[r²SCAN+rVV10 and r²SCAN] rhombohedral TmRbS2 [R-3m]: area % of the strongest Raman peak = 85